Calculated properties

[harmonic transition-state theory on rev-vdW-DF2] CH₂OH* → CH₂* + OH* on Al/Ru-terminated RuAl(110) (remark: this method missed its lab check on barriers): base-10 logarithm of the forward reaction rate constant in s⁻¹ at 200 °C = 11.8, base-10 logarithm of the forward reaction rate constant in s⁻¹ at 300 °C = 12.0, base-10 logarithm of the forward reaction rate constant in s⁻¹ at 400 °C = 12.2, log10(k_rev/s⁻¹) at 300 °C, per site at unit coverages = 1.7
[ωB97M-V//r2SCAN+rVV10] Zr(NMe2)4 adsorbed on aminated monoclinic HfO2(001), with 3.8 bridging NH2 and 3.8 bridging OH per nm², molecular adsorption, coverage 0.95 nm⁻² (remark: not checked against measurements; partly dissociated, with a bond stretched by over 18%; the surface is metastable, as it has a lower form): E_ads (negative for stable adsorption) = -1.88 eV
[PBE0-D3(BJ)/SMD//B3LYP-D4] the aqueous cleavage of the Zr-O bond of Zr(OH)3-OZr(OH)3 (a cluster model of ZrO2) by H3PO4, 1 further explicit water, etchant at 1 mol/L, a path on which the metal first binds the new group (remark: this method missed its lab check; the metal has fewer neighbors than in many solids, so may react far more easily than its film; the metal may hold too few waters; ωB97M-V's barriers on metals are below measured ones; forms with a further bridge, which can be much lower, were left out): ΔG‡(25 °C, largest rise from reactants or any earlier minimum, incl. off-path) = 49.6 kJ mol⁻¹, decadic logarithm of the Eyring–Polanyi rate per bond in s⁻¹ at 25 °C with etchant at 1 mol dm⁻³ = 4.1
[r2SCAN] an extra Cl atom in amorphous Ta50Si20N30, in one cell, at the highest saddle of the easiest endless path, with nearby atoms Ta 2.24, Si 2.40, Ta 2.41, N 2.51, Ta 2.54 Å away (remark: a learned potential made the glass; no mode is imaginary here, as the unstable one also moves the host): Cl vib. freq. (lowest of 3, fixed host) = 148 cm-1, second-highest of the three vibrational frequencies of Cl in the frozen host = 312 cm-1, frequency of the highest of three localized Cl vibrations with the host held fixed = 486 cm-1
[HSE06-D3(BJ)//r2SCAN+rVV10] adatom-reconstructed clean Ge(111)-2×2, reaction GeCl4(g) → GeCl3* + Cl* (dissociative adsorption; GeCl3 goes to the Ge rest atom and Cl to the Ge adatom) at an adatom and the nearest rest atom (bare Ge and bare Ge), periodic surface cell, 1.66 nm² (remark: not checked against measurements): binding energy before reaction (negative if bound) = -0.73 eV, reaction energy ΔE, separated reactants → product = -2.29 eV
[HISS] HfO₄Zr [Pc], Y-vacancy pair (YZr–VO), at an O site coordinated by 1 Hf and 2 Zr (mean distance 2.11 Å), magnetic moment 0 μB in charge state -1 and 1 μB in charge state -2, metastable configuration in charge state -1 (remark: one charge is never the lowest (negative U); the pair isn't bound at some charges; the host also self-traps holes; such values missed their lab check): full width at half maximum of the emission band at 0 K for hole capture at charge -2 = 0.51 eV
[HSE06 + transition-state theory with a kT/h prefactor] SiO2 on Si0.75Ge0.25(110) strained to Si, Si dangling bond (backed by three Si, a centre of the Pb family) near the interface, 0.9 Å into the Si0.75Ge0.25 from interface 1, total charge -1, reaction: Si-H + H in a bond of the channel → bare Si + H2 (remark: one path at one site in one model; the bonds that change differ from those named; this method missed its lab check): order of magnitude, log10(k/s⁻¹), of the forward rate with zero-point vibrational energy correction at 125 °C = 4.8, order of magnitude, log10(k/s⁻¹), of the forward rate with zero-point vibrational energy correction at 400 °C = 8.4, base-10 logarithm of the reverse rate constant (s⁻¹) including zero-point energy at 125 °C = 2.1, base-10 logarithm of the reverse rate constant (s⁻¹) including zero-point energy at 400 °C = 6.8
[r2SCAN] amorphous Ga-Zn oxide (Ga:Zn = 1:5), O atom (bonded to 1 Ga and 3 Zn; 3.65 Å from the defect) at an O vacancy holding one H (charge +1; as H on metal; the missing O was bonded to 1 Ga and 2 Zn; nearest metals Ga at 1.7 Å, Zn at 1.9 Å, Zn at 2.1 Å, Ga at 3.2 Å and Zn at 3.2 Å) (remark: not checked against measurements; a learned potential made the glass; without the cell's charged background, about 0.2 eV higher per unit of positive charge; with the core hole its sign may differ): initial-state O 1s core-level binding energy shift relative to the O average in the defect-free film = 0.34 eV, O 1s binding energy shift without final-state effects, relative to the same atom in the absence of the defect = 0.01 eV
[r2SCAN] Co-doped Σ3 (111)[11̄0] symmetric tilt grain boundary of fcc Ir, areal solute density 1/0.77 nm⁻² (remark: only its sign was checked against measurements): Rice-Wang embrittlement energy per solute atom, signed negative for embrittlers and positive for cohesion enhancers, solute not redistributed after cleavage = 0.11 eV, work of separation with solute minus that without, per area (solute not moved to another surface site after cleavage) = 0.02 J/m²
[r2SCAN with HSE06 band edges] Al8SbAs7 [F-43m], interstitial Ru, an ordered alloy (remark: a lower state may be missing; such peaks were too low in GaN): emission maximum assuming radiative hole capture by a center of charge 0 = 0.75 eV
[r2SCAN with a full core hole] indium gallium oxide (amorphous, 1 In per 5 Ga), O atom (neighbours Ga at 1.87 Å (which has 5 O), Ga at 1.95 Å (6 O), Ga at 2.06 Å (6 O), Ga at 2.09 Å (5 O)), defect-free, melt-quenched sample 2, broadened by 1 eV, energy scale aligned to the experimental peak of ZnO (remark: such values missed their lab check; a learned potential made the glass): O K-edge XANES onset energy at σ = 0.25 Mb = 533.17 eV, O K-edge XAS centroid (528–548 eV) = 539.18 eV, location of the 1st of 2 maxima in the O K-edge absorption cross-section = 535.1 eV, O K-edge absorption peak energy (2nd of 2 peaks) = 538.2 eV
[HSE06 on r2SCAN geometries] amorphous Ga-Zn oxide (Ga:Zn = 2:1), Ga atom (bonded to 5 O; 3.65 Å from the defect) at an O vacancy holding one H (charge +1; as H on metal; the missing O was bonded to 3 Ga; nearest metals Ga at 1.8 Å, Ga at 1.9 Å, Ga at 2.8 Å, Ga at 3.5 Å and Ga at 3.7 Å) (remark: such values missed their lab check; a learned potential made the glass; includes a lasting rearrangement of the glass; the sign means little, as η is near 1): quadrupole interaction constant C_Q of the ⁷¹Ga nucleus = -17.5 MHz
[r2SCAN] AlMo₃ [Pm3̄n], Cr₃Si-type, (001)[010] shear, other stress components relaxed: initial shear modulus = 112 GPa
[r2SCAN] InAlP₂ (P-4m2) with a substitutional Cd concentration of 6.8×10²⁰/cm³ (6.25% of Al lattice sites), ordered alloy supercell, periodic charge-neutral doping, pristine r2SCAN lattice constants (remark: the same calculation in HSE06 missed its lab check): spin-orbit-induced change in the Drude effective mass of the dopant-free host with the same number of holes in rigid bands = 3 %
[HSE06] interstitial O atom in the vicinity of the a-HfO₂/a-SiO₂ interface, a-SiO₂, 5.0 Å from interface 1, bonding 1 O + 1 Si (charge 0) / 2 Si (charge -2) (remark: one site in one model; this method missed its lab check): (0/-2) charge transition level above the a-HfO₂ VBM = 3.52 eV, thermodynamic transition level (0/-2), energy below the conduction band minimum of amorphous HfO₂ = 2.04 eV, (0/-2) charge transition level above the a-SiO₂ VBM = 4.29 eV, thermodynamic transition level (0/-2), energy below the conduction band minimum of amorphous SiO₂ = 3.19 eV
[HISS] interstitial O in amorphous In-Ga oxide (In:Ga = 2:1), at a site where it rests at charge 0 as a peroxide ion, with O bonded to Ga at 2.07 Å, In at 2.31 Å, In at 2.55 Å, and O bonded to In at 2.14 Å, In at 2.19 Å (remark: a learned potential made the glass; not checked against measurements, and a related check on crystals missed; a single hole may be bound too weakly; one site in one model): E_CBM - E(0/−1) = 0.66 eV
[r2SCAN on r2SCAN+rVV10 geometries] bare (110)-oriented molybdenum surface, surface Mo atom (bonded to 10 Mo, and to Si of the adsorbate; level with the adsorbate-free surface's top heavy atom; one of 2 alike) beside intact adsorbed SiF2, at a coverage of 0.89/nm²: ground-state Bader charge of Mo = -0.03 e, QTAIM charge of Mo in the presence of the core hole, including the hole's charge = -0.51 e, highest minus lowest initial-state Mo 3d5/2 core-level shift (CLS) among like atoms = 0.11 eV
[r2SCAN] gallium dangling bond back-bonded to three N atoms with an O atom added, near the interface of Al₂SiO₅ on GaN(0001), d = 0.8 Å into GaN, interface 1: Ga-polar GaN(0001)/Al₂SiO₅ (remark: one site in one model; the site was built around H, so may be tight; a lower structure may be missing; the passivant also bonds to other atoms; includes a wider rearrangement of the stack; not checked against measurements): final-minus-initial energy of the passivation reaction, exchanging atoms with molecular O₂, at EF = Ev + Eg/2 of GaN = -1.08 eV, passivation reaction energy (negative if exothermic) from H2O, releasing H2 (Fermi level at mid-gap of GaN) = 1.40 eV
[r2SCAN] Al₃Ti [I4/mmm], suspended 1.58 nm diameter [100]-oriented nanowire, D0_22 (TiAl3-type), 48-atom axial period as Al₃₆Ti₁₂, T = 300 K, axial transport, atomic-sphere projection (remark: magnetic here, unlike the bulk, perhaps spuriously; functionals differ widely on its moments): fraction of the ballistic conductance carried by undercoordinated atoms = 50.0 %
[r2SCAN] non-crystalline In–Ga–Zn oxide with [In]:[Ga]:[Zn] = 3:1:1, O vacancy (charge 0) (remark: not checked against measurements; a learned potential made the glass; with the core hole its sign may differ; some sites may ionize in a larger cell; some sites aren't minima in HSE06; some sites include a lasting rearrangement of the glass): average over 31 defect sites of the mean initial-state O 1s core-level binding-energy shift of O atoms within 4 Å of the defect, relative to the same atoms without the defect = 0.06 eV, O 1s core-level shift ΔEB in the initial-state approximation, averaged over all O within 4 Å of the defect and referenced to those atoms without the defect (lowest value among 31 sites) = -0.06 eV, initial-state O 1s core-electron binding energy shift (ΔCEBE) from the same atoms in the defect-free host, averaged over O within 4 Å of the defect, maximum of 31 sites sampled = 0.31 eV, 1σ of the initial-state O 1s ΔBE across 31 sites (mean over O within 4 Å of the defect, vs. the same atoms without the defect) = 0.08 eV
[DD-RSH-CAM] AlAs₈Ga₇ [F4̄3m], interstitial Ru atom (Ruᵢ), atomically ordered alloy (remark: a lower state may be missing; this method missed its lab check on levels): ZPL position for electron capture by a center of charge +1 = 1.13 eV, lattice relaxation energy for electron capture by the +1 charge state = 0.16 eV, average phonon energy for electron capture in charge state +1 = 24 meV, Huang–Rhys factor S (lower bound, electron capture, q = +1) = 6.8, classical CC-diagram barrier to nonradiative electron trapping by a defect of charge +1 = 1.45 eV, PL band maximum ħω_max for radiative capture of a CBM electron in charge state +1 = 0.97 eV
[G0W0@ωB97X-D3(BJ)//ωB97X-D3(BJ)] gaseous Al(C5Me5)Me, name: methyl(pentamethylcyclopentadienyl)aluminium (remark: not checked against measurements): EB of occupied level 19 (numbered from the HOMO, degenerate levels grouped) = 20.1 eV, EB of occupied level 20 (numbered from the HOMO, degenerate levels grouped) = 21.2 eV, EB of occupied level 21 (numbered from the HOMO, degenerate levels grouped) = 22.8 eV, EB of occupied level 22 (numbered from the HOMO, degenerate levels grouped) = 23.0 eV, EB of occupied level 23 (numbered from the HOMO, degenerate levels grouped) = 24.4 eV, EB of occupied level 24 (numbered from the HOMO, degenerate levels grouped) = 27.2 eV
[r2SCAN+rVV10] SiH(NMe2)3 adsorbed on Si(100)-(2×1), with one F on each dimer atom, molecular adsorption, coverage 0.85 nm⁻² (remark: not checked against measurements): E_ads (negative for stable adsorption) = -0.59 eV
[PBEsol on HSE06 geometries] θ-Al2O3 [C2/m], Hf on Al's site next to Hf on Al's site, charge +1, spin 1/2, on the Al site with 6 O at a mean 1.93 Å and the Al site with 6 O at a mean 1.93 Å, about Cs symmetry, nucleus: Al with 4 O at 1.74 to 1.78 Å, 3.28 Å from the atom with the most spin, mean of 2 alike (remark: the sign means little, as η is near 1): aluminum-27 nuclear quadrupole coupling eQV_zz/h = 8.19 MHz